Computed values

According to G0W0 with the Bethe-Salpeter equation (from r2SCAN), Al1 N3 Si1 Sr1 [Cc] has a calculated optical bandgap at the G0W0/BSE level of 4.85 eV, an energy of the lowest-lying direct excitonic state at the G₀W₀+BSE level of 4.95 eV and a calculated exciton binding energy E_b accounted for in the optical band gap of 0.45 eV.
According to G0W0 with the Bethe-Salpeter equation (from r2SCAN), Au1 Ca2 O6 Ta1 [P2₁/m] (remark: estimated for the indirect exciton, with the direct one at 2.20 eV) has a calculated optical bandgap at the G0W0/BSE level of 2.06 eV.